Calculated properties

[r²SCAN] MgV₄S₈ (#166): heat of formation = -1.16 eV per atom
[r²SCAN] NdAuAl (#62): principal component of the electric field gradient at the aluminum site = 1.29 ×10²¹ V/m², Al quadrupolar asymmetry parameter η_Q = 0.36, magnitude of e²qQ/h at the Al site = 4.57 MHz, maximum aluminum nuclear quadrupole resonance (NQR) frequency = 1.34 MHz
[r²SCAN] EuGaTeO6 (P312): principal component of the electric field gradient at the oxygen site = 9.87 ×10²¹ V/m², O quadrupolar asymmetry parameter η_Q = 0.76, magnitude of e²qQ/h at the O site = 6.11 MHz, maximum oxygen nuclear quadrupole resonance (NQR) frequency = 1.68 MHz
[HSE] Rb₃DyY₂Se₆ (#12) (remark: 4f levels left out): calculated E_g = 2.75 eV
[r²SCAN] BaMg₂F₆ (#123): bulk modulus divided by modulus of rigidity = 2.76, compressional wave velocity = 5.54 km/s, transverse acoustic velocity = 2.74 km/s, mean acoustic wave velocity = 3.08 km/s, θ_Debye = 376 K, glass limit of κ_lat = 1.0 W/mK
[r2SCAN+U+rVV10] aubertite (CuAl(SO₄)₂Cl·14H₂O): per-atom electron population of the occupied S(3p) states = 1.2, barycentre of the filled part of the S 3p band referenced to the valence band edge E_v = -5.87 eV, per-atom electron population of the occupied Cl(3p) states = 5.6, barycentre of the filled part of the Cl 3p band referenced to the valence band edge E_v = -0.51 eV, per-atom electron population of the occupied O(2p) states = 5.0, barycentre of the filled part of the O 2p band referenced to the valence band edge E_v = -3.63 eV
[r2SCAN+U shifted to the HSE06 gap] K2Mn3V2O8(CO3) (P63/m): ordinary-ray index of refraction at a wavelength of 589 nm = 2.01, index of refraction for c-polarized light (589 nm) = 2.02
[r2SCAN+rVV10] dirubidium trisulfide (#36): second-order elastic constant C44 = 9.0 GPa, second-order elastic constant C55 = 12.8 GPa, second-order elastic constant C66 = 13.9 GPa
[r²SCAN] CsIr(SO₄)₂ (#12): heat of formation = -1.42 eV per atom
[r²SCAN] Y₆Mg₅Ge (#65): Bader volume averaged over Y sites = 22.3 Å^3, Bader volume averaged over Mg sites = 28.9 Å^3, Bader volume averaged over Ge sites = 39.0 Å^3
[r²SCAN] BaLu2S4 (Pnma): barycentre of the filled part of the S 3p band referenced to the valence band edge E_v = -1.87 eV
[r²SCAN] Y₄W₂Si₃C₃ (#15): unscreened plasma frequency = 2.20 eV, r.m.s. Fermi speed = 2.86 ×10⁵ m/s, product of electrical resistivity ρ and carrier mean free path λ = 31.9 ×10⁻¹⁶ Ω m², minimum plasma frequency = 1.94 eV, largest principal plasma frequency = 2.37 eV, electrical resistivity times electron mean free path (ρ·λ) for transport along the best axis = 28.0 ×10⁻¹⁶ Ω m²